Calculated properties

Task: estimate the PBEsol result for N at the O position (site 1 of 4) in monazite-type LaCrO4 (1 in every 16 substituted).
Answer: DOS near E_F (about ±0.4 eV) 0.366 states/eV per atom, spin polarisation of the electronic states near the Fermi level 87.09 %, net spin magnetisation per cell 3 μ_B and highest spin moment of any atom 0.753 μ_B

Task: estimate the r2SCAN+rVV10 result for the (100) In2GaP2Sb surface (I-4m2, tetragonal) (film 4.2 angstroms in thickness).
Answer: E_vac − E_CBM 3.95 eV

Task: estimate the HISS result for PdNi2Ge4 (R-3m, rhombohedral).
Answer: DOS near E_F (about ±0.4 eV) 0.254 states/eV per atom

Task: estimate the r2SCAN result for rutile VO2 (P4_2/mnm, tetragonal).
Answer: reflectivity at 589 nm 9.498 %, refractive index at 589 nm 1.832, k (589 nm) 0.277, refractive index at 193 nm 2.249 and k (193 nm) 1.117
In experiments on VO2 (tetragonal rutile-like, P42/mnm), the refractive index is 2 (film, at 633 nm, metallic phase, above 340 K transition).

Task: estimate the HSE06 result for the (110) surface of InAl5 (P4/mmm) (8.3 Å film).
Answer: theoretical bandgap energy 0.00 eV

Q: What does r2SCAN give for ScAgGa (P-6m2, hexagonal)?
A: The DOS near E_F (about ±0.4 eV) is 0.600 states/eV per atom.

Q: What does N12 give for Y6Al2C (Fm-3m, cubic) (remark: doubtful: it includes the strain energy of another functional's geometry)?
A: The formation enthalpy is -0.31 eV atom⁻¹.

Task: estimate the r2SCAN result for Ba3Sr3ZrO8 (C2/m, monoclinic).
Answer: mean atomic volume 19.2 Å3/atom

Q: What does r2SCAN give for CaScAuTe3 (P2_1/m, monoclinic)?
A: The theoretical bandgap energy is 0.00 eV.

Q: What does PBEsol give for FeCo6Ni2 (Immm)?
A: The mean atomic volume is 10.5 Å3/atom.

Task: estimate the r2SCAN result for In6Ga2P2As5Te (P3m1, trigonal) (well-separated dopants).
Answer: unit-cell edge length a 8.583 Å, lattice parameter c 13.82 Å and shortest Te–Te distance 5.849 Å

Q: What does r2SCAN give for a neutral Zr-on-Hf antisite in YHf2Zr3N6 (P-1, triclinic) (periodic cell with 36 atoms)?
A: The DOS near E_F (about ±0.4 eV) is 0.294 states/eV per atom.